DFT results

crystal; space group; case; functional; result
Au10Zn2Bi; P-1, No. 2; neutral Zn vacancy, 26-atom cell, chemical potentials of the pure elements; PET-MAD-S 1.6 (machine-learned potential); E_form 0.60 eV
GeO2; -; (001) film, about 10 Å thick, with Te for the outermost O; HISS; computed band gap 0.00 eV
Zn2VO4; Imma, No. 74; Au incorporated on the Zn sublattice (4-fold site), 1/8 substitution; LDA+U; "total spin moment m_s of the cell 3 Bohr magnetons; largest local magnetic moment (spin contribution) 0.866 Bohr magnetons"
Rb2AgCoCl6; Fm-3m, No. 225; neutral Ag-on-Rb antisite defect, 40-atom cell, chemical potentials of the pure elements; DFT (r2SCAN); E_form 4.21 eV